{"formula": "BaSnF4", "sg": "P4/nmm", "case": "nanosheet, 1 layer", "xc": "PBE+D3(BJ)", "average nearest-neighbour interatomic distance [Å]": 2.348, "distance between the outermost atomic planes [Å]": 8.297, "a [Å]": 4.407}
{"formula": "BiSbSeTe2", "sg": "C2/m", "case": "sheet, 2 layers", "xc": "PBE+D3(BJ)", "average nearest-neighbour interatomic distance [Å]": 2.994, "distance between the outermost atomic planes [Å]": 17.10, "average layer spacing d_avg [Å]": 9.905}
{"formula": "HfTiO4", "sg": "P21/m", "case": "(010) surface, 3.6 Å film", "xc": "PBE", "average nearest-neighbour interatomic distance [Å]": 1.875, "distance between the top and bottom atomic planes of the slab [Å]": 2.587, "minimum atomic pair distance r_min [Å]": 1.807}
{"formula": "Al3PAs2", "sg": "P3m1", "case": "(11-20) surface, 5.9 Å film", "xc": "PBEsol", "average nearest-neighbour interatomic distance [Å]": 2.397, "distance between the top and bottom atomic planes of the slab [Å]": 4.502, "minimum atomic pair distance r_min [Å]": 2.328}
{"formula": "NbO2", "sg": "P63/mmc", "case": "nanosheet, 2 layers", "xc": "PBE+D3(BJ)", "average nearest-neighbour interatomic distance [Å]": 2.077, "distance between the outermost atomic planes [Å]": 7.261, "average layer spacing d_avg [Å]": 4.904}
{"formula": "MgSc2GeO6", "sg": "P21/c", "case": "(0 1 0) facet, 10.6 Å film", "xc": "r²SCAN", "average nearest-neighbour interatomic distance [Å]": 1.917, "distance between the top and bottom atomic planes of the slab [Å]": 9.740, "minimum atomic pair distance r_min [Å]": 1.788}
{"formula": "LaTiGe2", "sg": "Cmcm", "case": "(0 0 1) facet, 6.2 Å film", "xc": "PBEsol", "average nearest-neighbour interatomic distance [Å]": 2.707, "distance between the top and bottom atomic planes of the slab [Å]": 4.504, "minimum atomic pair distance r_min [Å]": 2.512}
{"formula": "Ti2CN", "sg": "R-3m", "case": "(11-20) facet, 6.0 Å film", "xc": "PBEsol", "average nearest-neighbour interatomic distance [Å]": 2.000, "distance between the top and bottom atomic planes of the slab [Å]": 4.552, "minimum atomic pair distance r_min [Å]": 1.968}
{"formula": "Ge5SiAsP5", "sg": "Cm", "case": "nanosheet, 1 layer", "xc": "PBE+D3(BJ)", "average nearest-neighbour interatomic distance [Å]": 2.340, "distance between the outermost atomic planes [Å]": 5.009, "a [Å]": 3.626, "cell parameter along the b axis [Å]": 21.18}
{"formula": "ordered W0.8Mo0.2", "sg": "Fmmm", "case": "(0 1 0) facet, 6.7 Å film", "xc": "PBE", "average nearest-neighbour interatomic distance [Å]": 2.692, "distance between the top and bottom atomic planes of the slab [Å]": 4.354, "minimum atomic pair distance r_min [Å]": 2.682}
{"formula": "ZrTiSi4", "sg": "Amm2", "case": "(010) surface, 7.2 Å film", "xc": "PBEsol", "average nearest-neighbour interatomic distance [Å]": 2.493, "distance between the top and bottom atomic planes of the slab [Å]": 5.936, "minimum atomic pair distance r_min [Å]": 2.380}
{"formula": "CoNiCu", "sg": "P3m1", "case": "(11-20) facet, 4.9 Å film", "xc": "PBEsol", "average nearest-neighbour interatomic distance [Å]": 2.365, "distance between the top and bottom atomic planes of the slab [Å]": 3.662, "minimum atomic pair distance r_min [Å]": 2.334}
{"formula": "CuAl7", "sg": "Pmmm", "case": "(110) surface, 4.6 Å film", "xc": "PBEsol", "average nearest-neighbour interatomic distance [Å]": 2.721, "distance between the top and bottom atomic planes of the slab [Å]": 2.446, "minimum atomic pair distance r_min [Å]": 2.590}
{"formula": "TaSiAs", "sg": "P4/nmm", "case": "(1 0 0) facet, 8.7 Å film", "xc": "PBEsol", "average nearest-neighbour interatomic distance [Å]": 2.567, "distance between the top and bottom atomic planes of the slab [Å]": 7.022, "minimum atomic pair distance r_min [Å]": 2.455}
{"formula": "fcc Ni", "case": "(1 1 1) facet, 10.0 Å film", "xc": "PBEsol", "average nearest-neighbour interatomic distance [Å]": 2.431, "distance between the top and bottom atomic planes of the slab [Å]": 7.939, "minimum atomic pair distance r_min [Å]": 2.428}
{"formula": "SrCu2Sb2", "sg": "P4/nmm", "case": "(1 0 0) facet, 4.5 Å film", "xc": "PBEsol", "average nearest-neighbour interatomic distance [Å]": 2.656, "distance between the top and bottom atomic planes of the slab [Å]": 2.919, "minimum atomic pair distance r_min [Å]": 2.544}